First-principles data

| formula | symmetry | case | functional | result |
|---|---|---|---|---|
| HfLiGa(11-20) slab | P-6m2 | 8.8 Å film | PBE | average nearest-neighbor distance ⟨d_NN⟩ 2.642 angstrom; film thickness t from the outermost nuclear positions 7.706 angstrom; shortest nearest-neighbor distance 2.458 angstrom |
| Ca2NbTiO6 | P4/mmm | - | PBEsol | N(E) within ~0.4 eV of E_F 0.200 states/eV per atom |
| ordered Mg0.125Cd0.375Zn0.5O | P3m1 | neutral vacant O site (site 7 of 8), 48-atom cell, from the pure elements | PBE | energy of formation 4.4 eV |
| WMo2S3Se3 | Cm | - | PBE+D3(BJ) | lattice parameter a 12.55 angstrom; unit-cell edge length b 3.216 angstrom; unit cell dimension c 9.705 angstrom; mass density 7.052 g/cm3; average nearest-neighbor distance ⟨d_NN⟩ 2.441 angstrom; cell angle beta (conventional cell) 121.6 degrees |